- LiSrBi in Pnma, electrons: r2SCAN+SOC (remark: The undoped crystal's own electrons and holes change the coefficient by 10 μV/K or more up to 10¹⁸ per cm³ at 600 K and up to 10¹⁹ at 900 K, and the second set's often at heavier doping and lower temperature too. Those values hang on the gap, and on giving electrons and holes the same relaxation time. r2SCAN usually makes a gap too narrow. HSE06 gives these bands a gap of 0.50 eV) 300 K Seebeck coefficient when doped to 1e+18 carriers per cubic centimeter -479 μV/K, 300 K Seebeck coefficient when doped to 1e+19 carriers per cubic centimeter -286 μV/K, 300 K Seebeck coefficient when doped to 1e+20 carriers per cubic centimeter -133 μV/K, 300 K Seebeck coefficient when doped to 1e+21 carriers per cubic centimeter -40 μV/K
- PbBPO5 (lead borophosphate) in P3_121, holes: HSE06+SOC 300 K Seebeck coefficient when doped to 1e+18 carriers per cubic centimeter 725 μV/K, 300 K Seebeck coefficient when doped to 1e+19 carriers per cubic centimeter 526 μV/K, 300 K Seebeck coefficient when doped to 1e+20 carriers per cubic centimeter 328 μV/K, 300 K Seebeck coefficient when doped to 1e+21 carriers per cubic centimeter 134 μV/K
- Ag3WO3F3 in R3, electrons: HSE06+SOC 300 K Seebeck coefficient when doped to 1e+18 carriers per cubic centimeter -447 μV/K, 300 K Seebeck coefficient when doped to 1e+19 carriers per cubic centimeter -254 μV/K, 300 K Seebeck coefficient when doped to 1e+20 carriers per cubic centimeter -93 μV/K, 300 K Seebeck coefficient when doped to 1e+21 carriers per cubic centimeter -25 μV/K
- AgGeF5 in C2/c, holes: r2SCAN+SOC (remark: The holes are so heavy that they may hop rather than move in bands, which the calculation assumes) 300 K Seebeck coefficient when doped to 1e+18 carriers per cubic centimeter 865 μV/K, 300 K Seebeck coefficient when doped to 1e+19 carriers per cubic centimeter 667 μV/K, 300 K Seebeck coefficient when doped to 1e+20 carriers per cubic centimeter 468 μV/K, 300 K Seebeck coefficient when doped to 1e+21 carriers per cubic centimeter 268 μV/K